Calculated properties

Calculations on a (110)-cut slab of NbNi2Sn (≈11 Å thick, Sn → Pb substitution at the outermost Sn sites) with r²SCAN yield a calculated bandgap of 0.00 eV.

Calculations on Cd4SSe2Te(100) surface (space group I-42m) (t_film = 9.2 Å) with HISS (remark: doubtful: the cell's symmetry or starting geometry may have kept it from a lower structure) yield an E_vac − E_VBM of 5.07 eV.

Calculations on CsPbCl2Br (space group P4/mbm) with MACE-MPA-0 (machine-learned potential) yield a bulk modulus B0 of 17 GPa.

With HSEsol, we obtain for V6GeSb (space group Pm-3) a density of states within about 0.4 eV of the Fermi energy of 0.675 states/eV per atom.

With LDA, we obtain for Sc4PtAu2Zn (space group R-3m) a density of states within about 0.4 eV of the Fermi energy of 0.770 states/eV per atom.

With GFN1-xTB (tight binding), we obtain for neutral V_S (next to 1 Mo and 2 W) in W2TiMoS8 (space group Pmm2) (24-atom simulation cell) (remark: doubtful: it relaxed to a cell whose proportions differ from the given one's by over 8%) a density of states within about 0.4 eV of the Fermi energy of 0.416 states/eV per atom.

Calculations on As_O in CdI2-type nickel dioxide (1 out of 18) with r2SCAN+D3(BJ) yield a reflectance at 589 nm of 43.26 %, a RI at 589 nm of 3.758, an imaginary part of the refractive index at 589 nm of 1.963, a RI at 193 nm of 1.159 and an imaginary part of the refractive index at 193 nm of 1.438.

Calculations on MoIr3Al2 (space group P4/mmm) with r2SCAN+SOC yield an enthalpy of formation of -0.76 eV atom⁻¹.